First-principles data

| formula | system | method | remark | result |
|---|---|---|---|---|
| ZnO:Si with compensating cation vacancies, layered hexagonal with the layers fixed flat, cation-site fractions 4.17% Si and 4.17% vacant | relaxed lattice parameters and positions (zero stress), one Zn44Si2O48 SQS, no configurational averaging | r2SCAN+rVV10 | - | crystal volume per cation-sublattice site 22.10 Å3; axial ratio c/a 1.305 |
| polar orthorhombic ZrO2 (space group 29) with cation-site Sc at 12.5% and compensating O vacancies on 3.12% of the O sublattice | (111)-oriented film at 0% biaxial strain, single Zr28Sc4O62 special quasirandom structure, lowest unconstrained polarization-switching path found for 32 formula units | r2SCAN+rVV10 | the polar phase is strongly distorted | average volume per cation in the transition-state structure 33.71 Å3; calculated energy band gap (at the transition state) 4.2 eV |